| Crystal | Case | Functional | Remark | Result |
|---|---|---|---|---|
| clean (100)-oriented TiN surface | trimethylgallium adsorbed on a full inhibitor layer of aniline (bound by aniline → C6H6N* + ½ H2; 4.5 per nm²), less one molecule per cell,, 1.78 nm² supercell | transition-state theory on rev-vdW-DF2//r2SCAN+rVV10 | not checked against measurements; with estimated vibrations | Arrhenius desorption activation energy of the intact molecule at 250 °C 0.56 eV; log10 k$_{des}$ (k$_{des}$ in s⁻¹) for desorption of the intact molecule at 150 °C 9.4; log10 k$_{des}$ (k$_{des}$ in s⁻¹) for desorption of the intact molecule at 250 °C 10.7; log10 k$_{des}$ (k$_{des}$ in s⁻¹) for desorption of the intact molecule at 350 °C 11.6 |
| a-HfO$_2$ with a surface OH coverage of 6.7 per nm² | tris(methylcyclopentadienyl)yttrium adsorbed on a full inhibitor layer of butanethiol (bound by BuSH + OH* → C4H9S* + H2O; 3.3 per nm²), 1.19 nm² supercell | transition-state theory on rev-vdW-DF2//r2SCAN+rVV10 | not checked against measurements; crowded by its periodic images; one patch of a glass that a learned potential made; with estimated vibrations | Arrhenius desorption activation energy of the intact molecule at 250 °C 0.72 eV; log10 k$_{des}$ (k$_{des}$ in s⁻¹) for desorption of the intact molecule at 150 °C 9.6; log10 k$_{des}$ (k$_{des}$ in s⁻¹) for desorption of the intact molecule at 250 °C 11.3; log10 k$_{des}$ (k$_{des}$ in s⁻¹) for desorption of the intact molecule at 350 °C 12.4 |
| clean ruthenium (0001) surface | (cyclopentadienyl)tris(dimethylamido)hafnium adsorbed on a full inhibitor layer of 1-octanethiol (bound by OctSH → C8H17S* + ½ H2; 5.7 per nm²), less one molecule per cell,, 1.57 nm² supercell | rev-vdW-DF2//r2SCAN+rVV10 | not checked against measurements; the reference layer relaxed to a lower form | ΔE$_{ads}$ for the molecularly adsorbed state (negative = stable) -0.54 eV |
| Si(100)-(2×1):H with one H per dimer atom | reaction Mo(NtBu)2(NMe2)2 → MoC12H30N4(H)* (in which the surface's Si-H bond parts, with what it took from the surface in brackets; Mo(NtBu)2(NMe2)2 = bis(tert-butylimido)bis(dimethylamido)molybdenum), 2.36 nm² supercell | ωB97M-V//r2SCAN+rVV10 | not checked against measurements | ΔE$_{rxn}$ (separated reactants → adsorbed products) -0.71 eV |
| clean tungsten (110) surface | dimethylbis(methylcyclopentadienyl)hafnium adsorbed on a full inhibitor layer of aniline (bound by aniline → C6H6N* + ½ H2; 2.7 per nm²), less one molecule per cell,, 1.48 nm² supercell | optB88-vdW//r2SCAN+rVV10 | not checked against measurements | ΔE$_{ads}$ for the molecularly adsorbed state (negative = stable) -1.27 eV |
| a-WO$_3$ with 4.1 OH/nm² (W native oxide model) | reaction Mo(cht)(CO)3 → C10H7MoO3* + H* (by C-H scission; Mo(cht)(CO)3 = tricarbonyl(cycloheptatriene)molybdenum), supercell area 1.46 nm², p$_{gas}$ = 10 Pa | transition-state theory on optB88-vdW//r2SCAN+rVV10 | r2SCAN+rVV10 missed its lab check on sticking probabilities; a higher saddle may lie on the way; an unconfirmed saddle; an upper limit; one patch of a glass that a learned potential made; with estimated vibrations | log10[k(250 °C)/s⁻¹] for the adsorbed precursor state reacting -7.4 |
| clean copper (111) surface | reaction HfCpCl3 → Hf(C5H5)Cl2* + Cl* (HfCpCl3 = trichloro(cyclopentadienyl)hafnium) at a full inhibitor layer of acetic acid (bound by AcOH → C2H3O2* + ½ H2; 6.7 per nm²), less one molecule per cell,, 1.48 nm² supercell | optB88-vdW//r2SCAN+rVV10 | not checked against measurements; the inhibitors move aside, over an unknown barrier | ΔE$_{rxn}$ (separated reactants → adsorbed products) -0.82 eV |
| methylated amorphous SiO$_2$ with 2.8 Si-CH$_3$/nm² and 1.4 OH/nm² (model of SiOCH) | reaction Ru(tmm)(CO)3 → Ru(tmm)(CO)2* + CO (Ru(tmm)(CO)3 = tricarbonyl(trimethylenemethane)ruthenium) at a full inhibitor layer of (tert-butyl)(dimethylamino)dimethylsilane (bound by SiMe2(tBu)(NMe2) + H* → SiC6H15* + C2H7N; 0.7 per nm²), 1.45 nm² supercell | HSE06-D3(BJ)//r2SCAN+rVV10 | not checked against measurements; a spectator ligand has slipped on or left its metal; from a constrained structure, not a true saddle; one patch of a glass that a learned potential made; the constraint may raise the top; the slab may have a lower form; the true top may be higher | transition-state energy relative to the separated reactants 1.77 eV; ΔE‡ (from the adsorbed state) 2.41 eV; transition-state energy difference between the inhibited and uninhibited surfaces (inhibited − uninhibited, each at its best site) 0.62 eV |
| NH$_2$/NH-terminated amorphous Si$_3$N$_4$ (4.3 NH$_2$/nm², 4.3 NH/nm²) | reaction N-H* + HfCl4 → N-HfCl3* + HCl at a full inhibitor layer of octylphosphonic acid (bound by OctPO3H2 + NH2* → PC8H18O3* + NH3; 4.3 per nm²), less one molecule per cell,, supercell area 1.16 nm², p$_{gas}$ = 10 Pa | transition-state theory on r2SCAN+rVV10 | not checked against measurements; its edge-sharing tetrahedra may be unusually reactive; one patch of a glass that a learned potential made; the reference layer relaxed to a lower form; the slab has a lower form; with estimated vibrations | base-10 logarithm of the per-site net rate in s⁻¹ at 150 °C, assuming no competing reactions -13.5; base-10 logarithm of the per-site net rate in s⁻¹ at 250 °C, assuming no competing reactions -11.3; base-10 logarithm of the per-site net rate in s⁻¹ at 350 °C, assuming no competing reactions -9.8 |